Calculated properties

Crystal; Symmetry; Case; Functional; E(ε) − E(0) [meV/atom]; Direction-averaged in-plane stress σip (positive for tension) [GPa]
MnCoPdNi intermetallic; Pmmm, No. 47; -1% biaxial strain parallel to (100); PET-OMat-S (machine-learned potential); 1.507; -1.952